DFT results

Within HSE06+SOC, electrons in PbSe2 (space group I4/mcm) is found to have a highest power factor normalised by the relaxation time at 600 K with a Seebeck coefficient of magnitude no less than 100 microvolts per K of 11 ×10¹⁰ W/(m K² s) and a highest power factor normalised by the relaxation time at 900 K with a Seebeck coefficient of magnitude no less than 100 microvolts per K of 21 ×10¹⁰ W/(m K² s).